triclinic Ni₂SeTe₂ in P1̄, #2, (001) surface, 9.9 Å thick
functional: r2SCAN meta-GGA
work function: 4.78 eV